DFT results

In the lab, SnS2 (P-3m1) shows a formation enthalpy of -167 kJ/mol (298 K). Within r2SCAN+rVV10, tin disulfide (SnS2) [Pnma] is found to have a heat of formation of -0.45 eV/atom.